Relaxed structures from a DFT study of Ga on Al's site near the interface of Al2O3 on GaN(0001)

They can include metastable forms and reference structures, such as a clean host or a free molecule. Learned potentials proposed many of the starting structures, and made any amorphous part.

A periodic cell (Al51Ga76H4N75O79, charge -2), relaxed in HSE06:
285
Lattice="11.4785 0 0 -0.4415 11.47 0 -0.3313 -0.3754 23.6772" pbc="T T T"
N 5.542 3.282 0.032
N 0.765 10.108 0.037
N 2.495 4.028 0.11
N 7.821 5.536 0.079
N 6.51 0.197 0.248
N 0.298 1.716 0.204
N 8.683 2.514 0.191
N 10.902 4.815 0.152
N 4.722 6.283 0.197
N 6.926 8.587 0.183
N 3.866 9.378 0.203
N 1.652 7.079 0.267
N 10.02 7.861 0.304
N 9.13 10.898 0.306
Ga 5.129 1.513 0.668
Ga 2.126 2.212 0.686
Ga 7.308 3.781 0.693
Ga 2.511 10.645 0.737
Ga 8.282 0.757 0.844
Ga 10.432 3.034 0.78
Ga 4.269 4.494 0.776
Ga 1.183 5.256 0.795
Ga 9.534 6.035 0.809
Ga 6.525 6.779 0.787
Ga 3.452 7.587 0.822
Ga 0.314 8.382 0.831
Ga 5.631 9.858 0.828
Ga 10.934 11.361 0.792
Ga 8.657 9.114 0.885
N 5.161 1.46 2.678
N 2.088 2.217 2.679
N 10.48 2.991 2.744
N 7.365 3.756 2.714
N 4.277 4.513 2.747
N 2.516 10.638 2.716
N 10.934 11.392 2.749
N 8.265 0.708 2.79
N 1.2 5.281 2.753
N 9.586 6.038 2.772
N 6.503 6.811 2.757
N 3.412 7.58 2.768
N 0.332 8.348 2.776
N 8.699 9.107 2.821
N 5.622 9.876 2.775
Ga 3.409 0.953 3.339
Ga 5.613 3.233 3.339
Ga 6.486 0.206 3.367
Ga 0.332 1.714 3.357
Ga 8.7 2.503 3.368
Ga 2.519 3.991 3.361
Ga 10.916 4.769 3.388
Ga 7.815 5.521 3.371
Ga 4.738 6.292 3.369
Ga 1.648 7.059 3.392
Ga 10.035 7.822 3.391
Ga 6.933 8.59 3.408
Ga 3.845 9.375 3.371
Ga 0.773 10.13 3.4
Ga 9.157 10.902 3.393
N 6.504 0.192 5.325
N 3.41 0.944 5.308
N 0.334 1.7 5.324
N 8.725 2.479 5.336
N 5.626 3.232 5.308
N 2.523 3.991 5.328
N 10.927 4.759 5.349
N 7.833 5.528 5.33
N 4.744 6.3 5.327
N 1.65 7.05 5.346
N 10.048 7.818 5.348
N 3.852 9.365 5.329
N 0.77 10.114 5.349
N 6.951 8.599 5.357
N 9.171 10.891 5.35
Ga 4.3 4.506 5.928
Ga 11.376 -0.077 5.991
Ga 8.276 0.69 5.963
Ga 5.173 1.455 5.952
Ga 2.09 2.207 5.973
Ga 10.495 2.97 5.976
Ga 7.391 3.745 5.954
Ga 1.21 5.268 5.986
Ga 9.596 6.033 5.969
Ga 6.516 6.806 5.957
Ga 3.418 7.576 5.953
Ga 0.331 8.329 5.984
Ga 8.731 9.102 5.974
Ga 5.62 9.88 5.96
Ga 2.531 10.637 5.972
N -0.081 -0.097 7.948
N 8.29 0.672 7.919
N 5.174 1.451 7.902
N 2.093 2.199 7.935
N 10.515 2.953 7.94
N 7.407 3.739 7.908
N 4.311 4.51 7.875
N 9.601 6.022 7.921
N 6.535 6.817 7.904
N 3.422 7.576 7.903
N 0.343 8.313 7.937
N 8.757 9.094 7.926
N 5.626 9.886 7.908
N 2.529 10.629 7.921
N 1.214 5.261 7.958
Ga 8.735 2.455 8.543
Ga 5.632 3.233 8.515
Ga 2.569 3.978 8.539
Ga 4.762 6.299 8.491
Ga 6.97 8.621 8.52
Ga 3.861 9.366 8.541
Ga 6.512 0.203 8.562
Ga 3.422 0.93 8.581
Ga 0.345 1.667 8.624
Ga 10.903 4.749 8.576
Ga 7.836 5.526 8.562
Ga 1.673 7.057 8.573
Ga 10.061 7.791 8.582
Ga 0.787 10.082 8.609
Ga 9.189 10.88 8.584
N 5.638 3.244 10.445
N 4.78 6.311 10.412
N 6.984 8.671 10.448
N 6.503 0.247 10.509
N 3.412 0.919 10.53
N 8.752 2.456 10.477
N 2.61 3.97 10.493
N 10.886 4.741 10.545
N 7.813 5.524 10.521
N 1.704 7.024 10.549
N 10.075 7.752 10.527
N 3.859 9.373 10.476
N 9.217 10.88 10.532
N 0.352 1.624 10.614
N 0.809 10.009 10.565
Ga 1.234 5.211 11.002
Ga 10.491 2.926 11.142
Ga 7.4 3.71 11.074
Ga 4.384 4.548 11.082
Ga 6.511 6.869 11.067
Ga 3.494 7.586 11.083
Ga 8.771 9.099 11.099
Ga 5.629 9.927 11.087
Ga 8.293 0.676 11.181
Ga 5.157 1.505 11.175
Ga 2.131 2.204 11.184
Ga 2.543 10.606 11.21
Ga 9.544 6.018 11.261
Ga 0.345 8.228 11.252
Ga -0.503 11.255 11.296
H 8.354 0.666 12.728
O 1.144 5.008 12.823
O 6.571 7.387 12.819
O 7.341 3.301 12.887
O 4.798 4.747 12.923
O 3.894 7.515 12.877
O 9.071 8.919 12.912
O 5.302 10.05 12.89
O 4.834 1.855 12.971
O 1.89 2.433 13.013
O 10.443 2.979 13.06
O 9.059 6.116 13.095
O 0.255 7.813 13.144
O -0.233 10.658 13.068
O 2.547 10.833 13.071
Al 8.131 7.62 13.664
Al 5.636 3.245 13.781
Al 0.563 3.562 13.792
Al 5.288 8.436 13.819
Al 8.787 2.851 13.89
Al 4.072 6.076 13.9
Al 0.876 6.347 13.947
Al 4.136 11.006 13.999
Al 10.584 9.151 14.063
Al 1.124 11.105 14.287
Al 2.893 2.345 14.505
O 2.476 6.172 14.742
O 8.781 1.333 14.848
O -0.239 5.177 14.799
O 6.969 8.621 14.813
Al 9.386 5.723 14.883
O 4.162 3.54 14.987
O 4.255 9.473 14.982
O 5.639 0.479 15.084
O 8.989 4.027 15.115
O 5.082 6.898 15.051
O 9.687 7.613 15.052
O 3.171 0.677 15.154
O 0.45 0.796 15.15
O 0.742 9.597 15.21
O 9.503 10.206 15.189
O 6.692 2.932 15.261
O 1.436 3.083 15.318
Al 10.219 0.44 15.51
O 7.538 5.958 15.497
Al 7.148 1.158 15.662
Al 8.04 9.546 15.889
Al 6.518 7.298 16.106
Al 7.493 4.265 16.228
Al 2.443 6.481 16.496
O 7.361 11.009 16.492
Al 4.621 0.825 16.56
Al -0.124 5.06 16.624
Al 0.662 1.982 16.682
Al 4.349 3.97 16.714
Al 4.095 9.162 16.668
O 0.743 6.558 16.776
O 2.627 8.201 16.829
O 9.752 5.795 16.867
Al 0.992 9.04 16.868
Al 9.66 7.564 17.011
O 7.983 8.153 16.986
O 10.516 1.155 17.084
O 6.341 1.323 17.324
O 3.946 2.341 17.294
O 5.892 4.628 17.283
O 3.199 5.179 17.395
O 5.353 8.062 17.351
O 10.779 8.885 17.371
O 0.208 3.589 17.454
O 4.009 10.748 17.487
O 8.425 3.894 17.712
Al 7.33 0.068 18.083
O 1.663 1.338 18.065
O 1.559 9.823 18.456
Al 9.043 5.33 18.634
Al 10.198 0.932 18.833
O 8.451 1.112 18.873
Al 3.203 2.297 18.922
Ga 7.4 2.696 18.899
O 9.714 7.207 18.906
Al 10.22 9.325 19.029
O 8.556 9.92 19.015
Al 5.06 7.67 19.064
Al 1.501 -0.055 19.199
Al 5.907 4.606 19.196
O -0.677 11.006 19.184
Al 0.274 3.54 19.325
O 5.909 10.678 19.26
O 2.086 3.668 19.381
O 10.685 4.991 19.378
Al 2.955 5.261 19.407
O 4.639 6.014 19.411
O 1.655 6.623 19.44
O 3.726 8.797 19.445
Al 4.101 10.635 19.393
O 3.421 0.606 19.649
Al 1.915 8.424 19.647
O 10.91 2.151 19.746
O 4.58 3.391 19.706
O 7.553 5.389 19.705
Al -0.235 6.672 19.798
Al 7.154 9.606 19.883
O 6.44 8.062 20.01
O 0.067 8.516 20.048
O 1.563 -0.308 21.101
O 3.046 5.161 21.338
O 0.541 3.838 21.379
O 3.952 10.605 21.353
O 6.616 2.029 21.502
Al 5.161 2.971 21.542
O 5.801 4.782 21.541
O 10.693 6.348 21.532
O 1.989 8.631 21.476
Al 3.14 0.464 21.647
O 9.253 0.714 21.602
O 3.357 2.292 21.624
O 8.895 3.879 21.605
Al 7.588 5.18 21.596
O 7.304 9.733 21.632
O 10.011 9.303 21.741
Al 0.427 9.597 21.734
O 7.986 6.956 21.791
O 4.795 7.651 21.804
Al 2.203 3.68 21.873
Al 10.547 4.548 21.933
Al 6.599 8.091 21.918
Al 8.288 2.111 21.955
Al 4.476 5.904 22.003
Al 3.614 8.994 22.015
Al 9.59 7.577 22.148
Al 8.774 10.576 22.132
H 6.219 -0.19 22.905
H -0.112 1.319 22.861
H 1.323 6.727 22.925
N 3.061 0.521 23.66

A periodic cell (Al52Ga75H4N75O79), relaxed in r2SCAN:
285
Lattice="11.4785 0 0 -0.4415 11.47 0 -0.3313 -0.3754 23.6772" pbc="T T T"
N 8.804 2.458 0.01
N 2.605 4.031 0.041
N 5.676 3.262 0.149
N 11.021 4.799 0.101
N 7.922 5.514 0.071
N 6.578 0.183 0.226
N 0.393 1.711 0.171
N 4.785 6.291 0.208
N 1.726 7.092 0.231
N 6.992 8.568 0.164
N 3.919 9.397 0.16
N 10.108 7.85 0.25
N 9.204 10.892 0.26
Ga 5.205 1.473 0.718
Ga 2.206 2.224 0.665
Ga 10.508 3.014 0.721
Ga 7.494 3.735 0.712
Ga 2.578 10.686 0.695
Ga 8.356 0.757 0.799
Ga 4.35 4.509 0.81
Ga 1.281 5.263 0.776
Ga 9.649 6.028 0.79
Ga 6.603 6.761 0.796
Ga 3.512 7.613 0.821
Ga 0.389 8.404 0.798
Ga 5.69 9.844 0.814
Ga 10.998 11.373 0.79
Ga 8.733 9.097 0.859
N 8.312 0.706 2.75
N 5.208 1.45 2.688
N 2.143 2.223 2.652
N 10.527 2.988 2.697
N 7.445 3.741 2.7
N 1.261 5.283 2.725
N 9.647 6.039 2.744
N 0.381 8.36 2.744
N 2.563 10.656 2.679
N 10.974 11.395 2.734
N 4.332 4.512 2.75
N 6.557 6.802 2.751
N 3.459 7.591 2.758
N 8.747 9.104 2.792
N 5.667 9.872 2.756
Ga 3.448 0.955 3.35
Ga 0.377 1.718 3.342
Ga 5.675 3.229 3.338
Ga 6.541 0.195 3.371
Ga 8.763 2.485 3.374
Ga 2.566 3.992 3.364
Ga 10.968 4.763 3.366
Ga 7.877 5.518 3.367
Ga 4.783 6.303 3.373
Ga 1.69 7.069 3.381
Ga 10.086 7.827 3.382
Ga 6.979 8.591 3.405
Ga 3.885 9.39 3.367
Ga 0.82 10.137 3.388
Ga 9.196 10.9 3.385
N 6.523 0.19 5.327
N 3.428 0.945 5.313
N 0.349 1.701 5.31
N 8.741 2.47 5.333
N 5.647 3.228 5.3
N 2.54 3.993 5.322
N 10.943 4.761 5.326
N 7.852 5.528 5.32
N 4.759 6.307 5.326
N 1.662 7.061 5.333
N 10.064 7.825 5.338
N 3.868 9.378 5.325
N 0.789 10.12 5.339
N 9.18 10.892 5.343
N 6.964 8.607 5.354
Ga 4.319 4.507 5.924
Ga 11.385 -0.08 5.987
Ga 8.286 0.685 5.985
Ga 5.191 1.453 5.963
Ga 2.102 2.208 5.973
Ga 10.507 2.974 5.966
Ga 7.407 3.745 5.952
Ga 1.222 5.277 5.973
Ga 9.614 6.038 5.964
Ga 6.534 6.811 5.957
Ga 3.427 7.59 5.952
Ga 0.343 8.339 5.989
Ga 8.742 9.105 5.982
Ga 5.63 9.885 5.983
Ga 2.541 10.639 5.989
N 5.159 1.447 7.923
N 2.075 2.198 7.937
N 10.486 2.959 7.925
N 7.384 3.74 7.903
N 4.302 4.511 7.869
N 1.196 5.275 7.942
N 9.585 6.03 7.918
N 6.523 6.825 7.903
N 3.401 7.595 7.902
N 0.322 8.329 7.948
N 8.737 9.099 7.936
N 5.605 9.898 7.943
N 2.509 10.63 7.945
N -0.109 -0.106 7.951
N 8.263 0.67 7.951
Ga 8.706 2.464 8.547
Ga 5.614 3.232 8.527
Ga 2.547 3.991 8.513
Ga 4.739 6.313 8.47
Ga 6.952 8.627 8.54
Ga 6.485 0.21 8.623
Ga 3.403 0.928 8.595
Ga 0.307 1.667 8.594
Ga 10.886 4.752 8.56
Ga 7.817 5.524 8.556
Ga 1.652 7.072 8.574
Ga 10.04 7.8 8.594
Ga 3.838 9.371 8.586
Ga 0.765 10.093 8.643
Ga 9.162 10.877 8.612
N 4.725 6.331 10.382
N 8.684 2.469 10.485
N 5.587 3.238 10.469
N 2.558 3.988 10.466
N 10.847 4.737 10.529
N 7.767 5.509 10.517
N 10.026 7.762 10.548
N 6.938 8.671 10.474
N 3.81 9.383 10.542
N 6.438 0.267 10.62
N 3.353 0.92 10.562
N 0.268 1.625 10.568
N 1.65 7.048 10.554
N 0.759 10.037 10.626
N 9.15 10.875 10.577
Ga 4.331 4.574 11.037
Ga 1.188 5.232 10.977
Ga 6.456 6.851 11.039
Ga 2.036 2.219 11.092
Ga 10.428 2.929 11.122
Ga 7.343 3.711 11.115
Ga 3.441 7.575 11.12
Ga 5.589 9.913 11.146
Ga 8.257 0.7 11.214
Ga 5.05 1.546 11.239
Ga 9.506 6.006 11.235
Ga 8.714 9.085 11.158
Ga 0.293 8.244 11.278
Ga 2.494 10.618 11.296
Ga -0.572 11.288 11.315
H 8.445 0.822 12.766
O 4.763 4.795 12.846
O 1.07 5.062 12.808
O 6.489 7.288 12.801
O 1.712 2.434 12.899
O 3.779 7.419 12.922
O 10.341 2.941 13.048
O 7.229 3.234 12.952
O 8.955 8.861 12.989
O 5.291 9.961 12.977
O 4.534 2.071 13.069
O 9.038 6.043 13.068
O -0.381 10.787 13.141
O 0.167 7.895 13.186
O 2.512 10.885 13.196
Al 0.453 3.594 13.718
Al 8.025 7.481 13.689
Al 5.559 3.389 13.787
Al 5.211 8.245 13.85
Al 8.708 2.645 13.89
Al 0.736 6.383 13.939
Al 3.879 5.928 13.963
Al 10.43 9.186 14.132
Al 4.122 10.791 14.074
Al 2.949 2.482 14.19
Al 1.354 -0.214 14.329
O -0.335 5.121 14.791
Al 9.337 5.589 14.821
O 2.28 6.245 14.81
O 6.844 8.415 14.838
O 3.993 3.866 14.911
O 8.431 1.26 15.023
O 4.17 9.312 15.033
O 8.906 3.861 15.126
O 4.968 6.727 15.06
O 9.693 7.498 15.094
O 2.582 0.966 15.181
O 1.452 3.22 15.156
O 5.106 0.547 15.303
O 7.522 5.879 15.307
O 0.612 9.784 15.29
O 9.295 10.146 15.318
O 6.366 2.975 15.408
O -0.043 0.923 15.454
Al 6.744 1.107 15.83
Al 9.804 0.382 15.862
Al 7.82 9.379 15.917
Al 7.437 4.24 16.147
Al 6.382 7.05 16.142
Al 1.018 1.986 16.407
O 6.901 10.759 16.411
Al 4.35 4.112 16.63
Al -0.197 4.843 16.614
Al 2.251 6.501 16.562
Al 3.652 0.77 16.676
Al 3.981 9.119 16.732
O 9.636 5.567 16.882
O 2.417 8.234 16.905
Al 0.885 9.262 16.942
O 0.602 6.311 17.002
Al 9.629 7.412 16.978
O 7.902 7.946 17.009
O 5.878 5.046 17.135
O 4.042 2.461 17.314
O 5.244 8 17.35
O 0.285 3.338 17.407
O 3.198 5.274 17.418
O 10.702 8.803 17.376
O 3.833 10.739 17.493
O 9.464 0.597 17.619
O 1.916 0.952 17.599
O 6.845 1.384 17.613
O 8.017 3.875 17.834
Al 7.8 -0.117 17.995
O 1.455 9.955 18.52
Al 9.075 5.216 18.66
Al 7.267 2.565 18.808
O 9.681 7.036 18.886
O 8.429 9.946 18.925
Al 6.062 4.97 18.962
Al 10.154 9.236 19.024
Al 3.883 2.482 19.132
Al 5.025 7.728 19.076
Al 1.268 0.144 19.166
O 5.997 10.777 19.187
O 5.563 3.282 19.275
Al 0.534 3.402 19.273
O 10.785 4.794 19.287
Al 2.958 5.393 19.345
Al 4.187 10.714 19.336
Al 10.083 0.863 19.417
O 2.452 3.628 19.357
O 4.686 6.028 19.423
O 1.705 6.652 19.425
O 3.711 8.853 19.413
O 10.684 10.865 19.375
O 0.181 1.714 19.495
O 3.722 0.795 19.642
Al 1.869 8.502 19.591
O 8.642 1.958 19.694
Al -0.178 6.586 19.676
O 7.6 5.274 19.785
O 0.042 8.405 19.937
Al 7.072 9.623 19.892
O 6.455 8.042 19.986
O 1.679 -0.185 21.045
O 0.656 3.719 21.237
O 3.086 5.24 21.285
O 4.045 10.616 21.301
O 9.584 0.593 21.384
O 6.731 2.059 21.407
O 10.785 6.274 21.439
O 1.991 8.713 21.417
O 3.7 2.484 21.459
Al 3.301 0.525 21.553
Al 8.474 2.078 21.612
O 9.028 3.902 21.579
O 7.358 9.74 21.613
O 5.832 4.763 21.655
Al 7.661 5.153 21.701
O 10.088 9.251 21.683
Al 0.487 9.709 21.708
Al 2.342 3.719 21.817
O 8.057 6.946 21.756
O 4.829 7.663 21.773
Al 10.682 4.517 21.89
Al 6.66 8.074 21.923
Al 5.418 2.994 21.958
Al 4.515 5.924 22.026
Al 3.639 9.016 21.968
Al 9.7 7.517 22.09
Al 8.882 10.507 22.107
H 0.014 1.285 22.827
H 6.254 -0.208 22.881
H 1.403 6.746 22.887
N 3.164 0.58 23.575
N 0.496 9.775 23.674
